clean Ru(0001), reaction [C6H15O3Si]* + Hf(MeCp)2Me(OMe) → Me* + [C6H15O3Si]Hf(MeCp)2(OMe)* (Hf(MeCp)2Me(OMe) = methoxo(methyl)bis(methylcyclopentadienyl)hafnium) at a full inhibitor layer of trimethoxy(propyl)silane (bound by Si(nPr)(OMe)3 → SiC6H15O3* + ½ H2; 1.9 per nm²), lateral cell area 1.57 nm², under 10 Pa of gas by transition-state theory on r2SCAN+rVV10 (remark: not checked against measurements; with estimated vibrations) => log10(ν / s⁻¹) of the reaction out of the adsorbed state at 250 °C 10.5, log10 k_fwd (k_fwd in s⁻¹, adsorbed reactant) at 250 °C -8.7
amorphous In-Ga-O with In:Ga = 3:1, O atom (bonded to 4 In; 2.71 Å from the defect) at interstitial H (charge -1; as a hydroxyl; nearest metals In at 2.6 Å, In at 2.6 Å, In at 2.6 Å, In at 2.8 Å and In at 3.1 Å) by LAK on r2SCAN geometries (remark: such values missed their lab check; a learned potential made the glass; it may ionize in a larger cell; metals trap two of the electrons, and in HSE06 such forms are almost never as stable as charge +1; includes a lasting rearrangement of the glass; the sign means little, as η is near 1) => NQCC C_Q for ¹⁷O -2.49 MHz
Si (space group Fd-3m), cleavage through a sheet of Bi on Si sites in the (111) plane, 1.95 Bi atoms/nm² (1 per 4 primitive surface cells), charge-neutral supercell, cleaved between atomic layers 2.36 Å apart by DFT-r2SCAN => unrelaxed E_sep (opening δ = 0.25 Å) 0.218 J/m2, unrelaxed E_sep (opening δ = 0.45 Å) 0.557 J/m2, unrelaxed E_sep (opening δ = 0.56 Å) 0.761 J/m2, unrelaxed E_sep (opening δ = 0.65 Å) 0.928 J/m2, unrelaxed E_sep (opening δ = 0.9 Å) 1.370 J/m2, unrelaxed E_sep (opening δ = 1.4 Å) 2.068 J/m2
transition state in the aqueous cleavage of the Ge-Si bond of Ge(GeH3)(SiH3)(OH)-SiH3 (a cluster model of SiGe) by water, 3 further explicit waters, in pure water, direct path with no adduct; at this point: Ge-O forms, Ge-Si breaks and H transfer by B3LYP-D4/C-PCM => interatomic distance r(Ge-Si) for the bond to the departing group 3.431 Å, imaginary frequency magnitude 65 cm^-1, incipient Ge–O bond length 1.950 Å, bond angle between the attacking and departing groups 69 °
clean alpha-phase Al2O3(0001) substrate after HI adsorption, coverage 0.73 × 10¹⁴ cm⁻², molecular state by ωB97M-V//r2SCAN+rVV10 (remark: not checked against measurements; at best metastable, as a reacted form is lower in r2SCAN+rVV10) => adsorption energy (negative if bound) -0.54 eV
monoclinic HfO2, Fe interstitial (Fe_i), charge -1, spin 1/2, about C1 symmetry, nucleus: Hf with 7 O at 2.08 to 2.28 Å and 1 Fe at 2.74 Å, 2.74 Å from the atom with the most spin by DFT-HSE06 => Voronoi spin population of the atom -0.114 electrons, spin-up minus spin-down s occupation in the atom's PAW sphere -0.001 electrons, p-orbital spin population in the atom's PAW sphere -0.002 electrons, atomic d spin population ρd (PAW sphere) -0.099 electrons
amorphous Ga-Zn-O with Ga:Zn = 1:2, Zn atom (bonded to 5 O; 3.62 Å from the defect) at interstitial H (charge -1; as H on metal; nearest metals Zn at 1.7 Å, Zn at 1.7 Å, Zn at 2.8 Å, Ga at 2.8 Å and Zn at 3.1 Å) by DFT-r2SCAN (remark: such values missed their lab check; a learned potential made the glass; usually not the lowest form at this charge) => C_Q(⁶⁷Zn) -22.8 MHz, quadrupole asymmetry parameter η 0.72
ordered Ge0.25Si0.75 (space group P-4m2), S atom occupying a Ge lattice site (S_Ge), chemically ordered alloy, growth conditions giving the lowest formation energy, Δμ(S) = -1.14 eV, Δμ(Ge) = 0 eV with respect to elemental S and Ge by r2SCAN with HSE06 band edges (remark: not checked against measurements) => formation energy (charge +2, Fermi level at VBM) 1.56 eV, formation energy (charge +1, Fermi level at VBM) 1.92 eV, formation energy (charge 0, Fermi level at VBM) 2.76 eV, midgap formation energy 2.38 eV
InGaZnO4 quenched into the amorphous state at 270 K ps⁻¹, O atom (neighbours Zn at 1.88 Å (which has 3 O), In at 2.04 Å (3 O), In at 2.08 Å (5 O); 2.81 Å from the defect) at an O vacancy holding one H (charge 0; as H on metal; the missing O was bonded to 1 In, 1 Ga and 2 Zn; nearest metals Ga at 1.9 Å, Zn at 2.4 Å, Zn at 2.5 Å, In at 2.9 Å and Ga at 3.4 Å) by LAK on r2SCAN geometries (remark: a learned potential made the glass; this form is never the stable one in HSE06) => s-like net spin within the atom's PAW radius 0.004 electrons, p-orbital spin population in the atom's PAW sphere 0.050 electrons
gas-phase dissociation W(NtBu)2(NMe2) → W(NtBu)(NMe2) + NtBu by ωB97M-V//ωB97X-D3(BJ) (remark: not checked against measurements; a ground state's spin is unsure) => energy required to break the bond at T = 0 K 5.77 eV
tetragonal (P42/nmc) HfO2 with Al on 12.5% of the cation sites and compensating vacancies on 3.12% of the O sites, with the dopants clustered on neighbouring sites, Hf28Al4O62 supercell, zero stress by r2SCAN+rVV10 (remark: this method missed its lab check; the tetragonal cell is distorted, and is tetragonal only on average) => average clamped static dielectric constant 26.6, lowest principal low-frequency permittivity at constant strain, electronic plus ionic 17.2, intermediate principal component of the static permittivity tensor (clamped) 28.1, highest principal component of the static clamped-strain permittivity 34.6
Ga2O3 (amorphous), O atom (bonded to 3 Ga; 2.83 Å from the defect) at interstitial H (charge +1; as a hydroxyl; nearest metals Ga at 2.4 Å, Ga at 2.5 Å, Ga at 2.5 Å, Ga at 2.7 Å and Ga at 2.8 Å) by HSE06 on r2SCAN geometries (remark: such values missed their lab check; a learned potential made the glass) => NQCC C_Q for ¹⁷O 5.96 MHz